formula, space group, theory, remark, mixing energy relative to In4GaN5 and In4GaAs5 in the I4/m structure [meV/atom]
In4GaAs3N2, C2/m, PET-MAD-S 1.6 (machine-learned potential), doubtful: the cell and its end members may not have kept one structure, 191.7